| compound | symmetry | case | theory | result |
|---|---|---|---|---|
| hexagonal TiCr2AlC2 | P63/mmc | neutral Cr vacancy defect (VCr), μ_Cr at the Cr-rich limit | DFT (r2SCAN) | formation energy before geometry optimization 3.81 eV; ΔM_tot 0.1 μB |
| monoclinic InAl7N8 | Cm | interstitial H (H_i) | hybrid DFT (HSE06) | E(+1/-1) - E_VBM 3.22 eV; E_CBM - E(+1/-1) 1.33 eV |